CsCl-type IrAl, zinc-for-aluminum substitution (Zn_Al), 1 in 16 by LAK => near-Fermi-level density of states (DOS, window half-width ≈ 0.4 eV) 0.146 states/eV per atom
Zr3WTiC5 [R3m], neutral W-on-Zr antisite (site 2 of 3), 30-atom cell by r2SCAN+SOC (remark: doubtful: the cells may differ in a second way, such as a distortion that only some of them made, so their differences needn't come from the stated change) => near-Fermi-level density of states (DOS, window half-width ≈ 0.4 eV) 0.221 states/eV per atom
LaSc [P4/mmm] by DFT-r2SCAN => near-Fermi-level density of states (DOS, window half-width ≈ 0.4 eV) 1.227 states/eV per atom
Ta8N5 [No. 123], antimony-for-tantalum substitution (Sb_Ta) (site 4 of 4), 12.5% Sb by AM05 => near-Fermi-level density of states (DOS, window half-width ≈ 0.4 eV) 0.464 states/eV per atom
Pt2Pd2GeSi3 [Pm], Au substituting for Pt (next to 3 Ge, 4 Pd and 3 Si), 25% Au by DFT-PBEsol => near-Fermi-level density of states (DOS, window half-width ≈ 0.4 eV) 0.299 states/eV per atom
Mg4InSb [R-3m], neutral N interstitial, 24-atom cell by DFT-r2SCAN => near-Fermi-level density of states (DOS, window half-width ≈ 0.4 eV) 0.188 states/eV per atom
YCo2Ge2 [No. 139], nickel-for-cobalt substitution (Ni_Co), 1 in 10 by DFT-PBEsol => near-Fermi-level density of states (DOS, window half-width ≈ 0.4 eV) 0.742 states/eV per atom, spin polarization near the Fermi level 2.17 %, net μ_spin per cell 0.666 μB, max. atomic spin moment ms 0.104 μB
WC-type NbN [P-6m2], S substituting for N, 1 in 18 by DFT-PBEsol => near-Fermi-level density of states (DOS, window half-width ≈ 0.4 eV) 0.115 states/eV per atom
ReMoO6 [No. 99], niobium-for-molybdenum substitution (Nb_Mo), 1 in 4 by DFT-PBEsol => near-Fermi-level density of states (DOS, window half-width ≈ 0.4 eV) 0.155 states/eV per atom
PbSi2Ge3 [No. 156], neutral antisite germanium on the lead sublattice (Ge_Pb), 24-atom cell by DFT-PBE => near-Fermi-level density of states (DOS, window half-width ≈ 0.4 eV) 0.144 states/eV per atom
RhCoAl2 [P4/mmm] by rSCAN => near-Fermi-level density of states (DOS, window half-width ≈ 0.4 eV) 0.276 states/eV per atom, spin polarization near the Fermi level 37.63 %, max. atomic spin moment ms 0.618 μB
MoReSn2S8 [P3m1], neutral S-on-Sn antisite (site 2 of 2), 36-atom cell by PBE+D3(BJ) => near-Fermi-level density of states (DOS, window half-width ≈ 0.4 eV) 0.268 states/eV per atom
Ga2SbBi [No. 160], neutral bismuth-site vacancy (V_Bi), 28-atom cell by r2SCAN+SOC => near-Fermi-level density of states (DOS, window half-width ≈ 0.4 eV) 0.204 states/eV per atom
ordered Hf0.25Zr0.75C [No. 221], neutral antisite zirconium on the hafnium sublattice (Zr_Hf), 32-atom cell by DFT-PBE => near-Fermi-level density of states (DOS, window half-width ≈ 0.4 eV) 0.154 states/eV per atom
Hf2Zr3TaN6 [No. 156], niobium-for-hafnium substitution (Nb_Hf) (site 2 of 2), 16.7% Nb by DFT-r2SCAN => near-Fermi-level density of states (DOS, window half-width ≈ 0.4 eV) 0.306 states/eV per atom
shandite-type Ni3In2S2 by DFT-PBEsol => near-Fermi-level density of states (DOS, window half-width ≈ 0.4 eV) 0.477 states/eV per atom